{"compound": "a Si dangling bond (backed by three O) with added OH near the interface of SiO2 on the polar faces of 4H-SiC", "system": "4.6 Å into the amorphous SiO2 from interface 1, the Si face, (0001), of 4H-SiC against SiO2", "method": "HISS", "remark": "one site in one model; the site was built around H, so may be tight; a lower structure may be missing; not checked against measurements", "binding energy of OH at the defect relative to a free OH radical (positive if bound), same charge 0 before and after [eV]": 5.99, "binding energy (positive if bound) relative to a free OH radical (Fermi level at the VBM of 4H-SiC) [eV]": 3.58, "binding energy (positive if bound) relative to a free OH radical (Fermi level at mid-gap of 4H-SiC) [eV]": 5.41, "binding energy (positive if bound) relative to a free OH radical (Fermi level at the CBM of 4H-SiC) [eV]": 5.94}
{"compound": "Co(0001) (clean surface)", "system": "F atom (bonded to Mo; F-Mo 1.86 Å) of intact adsorbed MoF6, θ = 1.19 nm⁻²", "method": "r²SCAN+rVV10", "remark": "at best metastable, as a reacted form is lower", "vertical offset Δz from the highest non-H atom of the pre-adsorption surface [Å]": 4.5}
{"compound": "substitutional Cl on the Al site at the Σ5(210)[001] symmetric tilt grain boundary of CsCl-type NiAl", "system": "areal solute density 5.45 atoms/nm²", "method": "r²SCAN", "minimum Cl-Ni distance [Å]": 2.25, "q_Bader(Cl solute) [e]": -0.60, "GB expansion along the plane normal, referenced to the clean GB [Å]": 0.32}
{"compound": "amorphous HfO2 surface with OH at an areal density of 6.7 nm⁻²", "system": "C atom (bonded to 2 H and 2 C) of intact adsorbed EtCOOH, θ = 0.84 nm⁻²", "method": "PBEsol ΔSCF on r²SCAN+rVV10 geometries", "remark": "its lab check passed, but had no case like this; one small patch, and a learned potential made the glass", "C 1s XPS binding energy referred to the vacuum level of the surface before adsorption and calibrated to a single measured peak [eV]": 290.48}
{"compound": "cubic BN", "system": "Ga incorporated on the B sublattice, neutral defects at 1e20 cm⁻³", "method": "r²SCAN + T-matrix and Boltzmann transport", "remark": "this method missed its lab check", "relative lowering of the 300 K lattice thermal conductivity [%]": 57, "increase in inverse thermal conductivity at room temperature [m K/kW]": 1.6}
{"compound": "diamond cubic Si", "system": "Bi on a lattice site complexed with Al on a lattice site, charge 0, atom: Si with 3 Si at 2.34 Å and 1 Al at 2.39 Å, 2.4 Å from the defect", "method": "PBEsol ΔSCF on r²SCAN geometries", "remark": "such values missed their lab check; one k-point can split like atoms by about 0.3 eV; the frozen core may make Si's shifts 10 to 20% too large", "Si 2p core-level shift (CLS) referenced to the ideal bulk crystal [eV]": -0.47}
{"compound": "Al-terminated θ-CuAl2(110) / 4 atomic planes of bcc W(110) / Al-terminated θ-CuAl2(110) junction", "system": "bottom-up layer order, 4:11:4 surface meshes in the common cell, largest strain 3%, in-plane misorientation of close-packed rows 14° between layers 1 and 2 and 14° between layers 2 and 3", "method": "r²SCAN", "remark": "this method missed its lab check; an idealized interface; a lower structure may exist", "work of adhesion Wad between the W layer and the top CuAl2 layer [J/m²]": 3.54}
{"compound": "gas-phase ion-pair formation e⁻ + GeMe2Cl2 → GeMeCl2⁻ + CH3⁺ + e⁻", "method": "B2GP-PLYP-D3(BJ)//ωB97X-D3(BJ)", "remark": "not checked against measurements", "thermodynamic threshold (T = 0 K) [eV]": 10.29}
{"compound": "α-quartz SiO2", "space_group": "P3221", "system": "Os on Si's site, net spin 3 μB at charge -1 and 2 μB at charge -2, in a metastable form at charge -2", "method": "HISS", "remark": "such values missed their lab check", "relaxation energy in charge state -1, from the equilibrium geometry of charge state -2 [eV]": 1.14, "HR factor, q = -1, starting at the q = -2 geometry": 25, "effective phonon energy at charge -1, -1/-2 configuration coordinate [meV]": 36, "relaxation energy in charge state -2, from the equilibrium geometry of charge state -1 [eV]": 1.05, "HR factor, q = -2, starting at the q = -1 geometry": 23, "effective phonon energy at charge -2, -1/-2 configuration coordinate [meV]": 35}
{"compound": "gas-phase dissociative ionization e⁻ + SnH2Me2 → SnHMe2 + H⁺ + 2 e⁻", "method": "PBE0-D3(BJ)//ωB97X-D3(BJ)", "remark": "not checked against measurements", "thermodynamic threshold (T = 0 K) [eV]": 16.76}
{"compound": "the aqueous conversion of [Zn(C3H5NO2S)(H2O)2] (trigonal bipyramidal, singlet, ligand bound by 1 amine N, 1 carboxyl O and 1 thiol S) to [Zn(C3H5NO2S)(H2O)3] (trigonal bipyramidal, singlet, ligand bound by 1 amine N and 1 thiol S)", "system": "balanced by liquid water; ligand, in any protonation state: L-cysteinate", "method": "ωB97M-V/SMD//B3LYP-D4 with 12 explicit outer waters and a learned potential's vibrations", "remark": "not checked against measurements; unsure by about 10 kJ/mol", "ΔG° at 25 °C [kJ/mol]": 7.0}
{"compound": "H-terminated 4H-SiC(0001) (one H per surface Si atom)", "system": "etch step (*C)SiH3 + H(g) → *CH + SiH3(g) (H• breaking the last Si-C back bond, from the C side; once the site has reacted with 2 H2), in-plane cell area of 0.98 nm²", "method": "r²SCAN+rVV10", "remark": "on the hexagonally stacked one of this polytype's two terraces", "position of the slab's highest filled level prior to reaction, with the vacuum level set to zero [eV]": -6.03, "slab LUMO energy vs. vacuum before the reaction step [eV]": -3.22}